According to DFT-PBE, orthorhombic LaTaO4 has a calculated Eg of 3.30 eV.
According to PET-MAD-S 1.6 (machine-learned potential), PdPb2Sn2 in P2/c has a Hill shear modulus of 14.54 GPa and an E_Hill of 39.63 GPa.
According to DFT-PBE, the (001) surface of Hg in Im-3m (9.4 Å film) has a surface energy γ of 0.09 J m⁻².
According to r²SCAN+rVV10, a (010) film of BaSnS2 (about 12 Å thick, with Ca for the outermost Ba) has an E_vac − E_CBM of 2.43 eV.
According to DFT (r2SCAN), the (110) surface of TiNbSi4 in F222 (4.1 Å film) has a calculated Eg of 0.00 eV.
At the DFT (LDA) level, a freestanding sheet of 2H-WTe2 (4 ML) shows an E_vac − E_VBM of 4.71 eV.
At the DFT (r2SCAN) level, TiSiGe in F222 shows a DOS within ~0.4 eV of EF of 0.332 states/eV per atom.
At the DFT-PBE level, a neutral Sb vacancy in LaPtSb in F-43m (24-atom cell) (remark: doubtful: the moment doesn't fit the electron count, so bands are partly filled on this k-mesh) shows a calculated ε(lowest unoccupied) − ε(highest occupied) of 0.000 eV.
According to DFT-PBE, cadmium-site antimony in ordered Mg0.5Cd0.25Zn0.25O in P4mm (site fraction 1/4) has a unit cell dimension a of 3.046 Å, a lattice parameter c of 9.905 Å, a doped-site bond distance d_avg, averaged over the 6 nearest neighbours of 2.325 Å and a ΔV_atom/V_atom of 4.099 %.
At the DFT (LDA) level, the ordered ZnS0.5Se0.5(11-20) surface in P3m1 (7.9 Å thick film) (remark: doubtful: it includes the strain energy of another functional's geometry) shows a surface energy γ of 0.48 J m⁻².
At the non-SCC DFTB+LJ (tight binding) level, a freestanding sheet of BN in P-6m2 (2 ML) shows a harmonic mean of the directional hole effective masses of 0.652 m_0.
At the DFT-PBEsol level, Mn substituting for Li (next to 1 Cd, 10 Li and 3 Zn) in Li6CdZn in R-3m (1 in 24) shows a unit cell dimension a of 4.533 Å, a lattice parameter c of 22.28 Å, a doped-site bond distance d_avg, averaged over the 14 nearest neighbours of 2.904 Å and a ΔV_atom/V_atom of -1.518 %.
At the DFT (LDA) level, a freestanding sheet of Sb6Se2Te7 in C2/m (1-layer-thick film) shows an E_vac − E_VBM of 5.29 eV.
According to DFT (r2SCAN), indium-site germanium in InSn in Pm-3m (site fraction 1/16) (remark: doubtful) has a DOS within ~0.4 eV of EF of 0.441 states/eV per atom.
At the DFT-PBEsol level, the ordered SnS0.5Se0.5(11-20) surface in R-3m (8.3 Å thick film) shows a calculated Eg of 0.72 eV.
According to DFT-PBEsol, a neutral arsenic-on-indium antisite (next to 2 As and 2 P) in ordered InP0.25As0.75 in Amm2 (relative to the pure elements, supercell of 32 atoms) has an E_f of 1.73 eV.
According to DFT-PBEsol, InGaAlAs3 in Imm2 has a harmonic mean of the directional hole effective masses of 0.091 m_0, a Hill shear modulus of 35.11 GPa, an E_Hill of 89.32 GPa, a Poisson's ratio (Voigt–Reuss–Hill average) of 0.272 and a Vickers hardness HV from an empirical formula of 5.302 GPa.
At the DFT-PBE level, ordered CdS0.8Se0.2 in Imm2 shows a formation energy from the elements of -0.67 eV per atom.
At the DFT-PBEsol level, ordered K0.5Na0.5LiTe in Pmma shows a unit cell dimension a of 6.556 Å, a b of 6.587 Å and a lattice parameter c of 7.489 Å.
According to DFT (LDA), the (001) surface of ZrTiO4 in P2/c (5.2 Å film) has an E_vac − E_CBM of 3.68 eV.
According to HSE06@PBE, a freestanding sheet of ordered SiAs0.5P0.5 in Cm (2 ML) has a calculated minimum vertical band gap of 1.767 eV.
According to DFT (r2SCAN), titanium-site vanadium in Ti2CSn MAX phase in P63/mmc (at a (0001) biaxial strain of +1.6% (ordered structure's axes), site fraction 1/16) has a DOS within ~0.4 eV of EF of 0.513 states/eV per atom.
At the SevenNet-l3i5 (machine-learned potential) level, a neutral gallium-on-aluminum antisite (site 1 of 3) in ordered Ga0.5Al0.5N in P3m1 (relative to the pure elements, supercell of 48 atoms) shows an E_f of 1.90 eV.
According to PBE+D3(BJ), As4P3I3 in Cm has a lowest zone-center optical phonon frequency (negative if imaginary) of -87.02 cm⁻¹.
At the PBE+D3(BJ) level, WSSe in Pm shows a mean layer spacing of 6.247 Å.
At the DFT-PBE level, the (100) surface of MgMn2Ir in Ama2 (4.5 Å film) (remark: not the ground state) shows a mean nearest-neighbor separation of 2.590 Å, a slab thickness between the outermost nuclei of 2.750 Å and a shortest interatomic contact of 2.538 Å.
According to DFT (r2SCAN), the Ti3Ag(111) surface in Pm-3m (11.7 Å thick film) has an electronic density of states at the Fermi level N(EF) of 1.845 states/eV per atom.
According to DFT (LDA), a freestanding sheet of CoCl2 in P-3m1 (3 ML) has a maximum local spin moment of 2.403 μ_B.
At the r²SCAN+rVV10 level, a neutral titanium vacancy in beta-TiCl3 (periodic cell with 24 atoms) shows a cell spin magnetic moment of 0.067 μ_B and a maximum local spin moment of 0.051 μ_B.
At the DFT-PBEsol level, a film, in (0001) orientation, of NbSi2 (~9 Å thick, outermost Nb replaced by Cr) shows a net spin moment of 0.38 μ_B/atom.
At the rigid-ion Morse (force field) level, spinel Sc2ZnO4 shows an average volume per atom of 11.8 Å³ per atom.
At the PET-MAD-S 1.6 (machine-learned potential) level, the (010) surface of Al4P3As in Cm (3.9 Å film) shows a surface energy γ of 0.76 J m⁻².